Calculations on a neutral Ga vacancy (VGa) (site 5 of 6) in In2Ga6AsSb7 [Cm] (48-atom cell) with r2SCAN+rVV10 (remark: doubtful: the moment doesn't fit the electron count, so bands are partly filled on this k-mesh) yield a net spin moment of the cell of 0.778 μB and a largest spin moment on one atom of 0.124 μB.

With DFT-LDA, we obtain for the (101) face of CoGe2 [I4/mcm] (5.6 Å film) a work function of 4.8 eV.

Calculations on the (110) surface of Hf2MnRh [P4/mmm] (8.9 Å film) with r2SCAN meta-GGA (remark: doubtful) yield a work function of 4.1 eV.

With rev-vdW-DF2, we obtain for Hf3Zr2S5Se5 [Cm] a calculated band gap of 0.4 eV.